First-principles data

Calculations on the band of the twist of BH2 bonded to Ge and Si (mixed with the Ge-B stretch of BH2 bonded to Ge and Si; the higher in wavenumber of 2 such; one mode per cell) at the reacting site after the step BH3(g) + H* → BH2* + H2(g) (at a surface Ge atom next to Si) on H/Si(001)-(2×1) (slab model with a cell area of 2.4 nm²) with rev-vdW-DF2 (remark: the product may have lower forms) yield a harmonic frequency ω of 609 cm^-1.